{"formula": "C2H5(ads) on C6H6-precovered Mo(110) with a C6H6 areal density of 1.7 × 10^14 cm⁻²", "case": "slab cell with a surface area of 1.75 nm²", "xc": "RPBE//rev-vdW-DF2", "remark": "the same calculation in rev-vdW-DF2 missed its lab check on clean surfaces; the clean surface's cell may differ in width", "ΔΔE_ads vs. clean surface (positive = weaker binding) [eV]": 0.36}